Simulation summary

| crystal | symmetry | case | theory | result | experiment |
|---|---|---|---|---|---|
| KBa2AsO5 | Immm | - | r2SCAN | computed E_gap 2.73 eV | - |
| lead monotelluride | P63/mmc | uniaxially strained by -1.6% along [11-20] | HSE06 | computed direct band gap 0.510 eV; E_strain 1.113 meV atom⁻¹; σ (uniaxial, tension positive) -0.628 GPa | unstrained PbTe (rocksalt, Fm-3m): smallest direct gap 0.32 eV (300 K, direct) |
| LaYO3 | P-3m1 | - | r2SCAN | minimum optical phonon frequency ω_min at the Γ point (imaginary modes negative) 71.68 cm^-1; average κL at 300 K 3.070 W/m-K; basal-plane (⊥ c) lattice thermal conductivity at T = 300 K 3.117 W/m-K; c-axis lattice thermal conductivity at 300 K 2.977 W/m-K; κl,avg (300 K, no isotope scattering) 3.071 W/m-K | - |
| Cu3AgCl4 | I-42m | - | r2SCAN | computed E_gap 0.76 eV | - |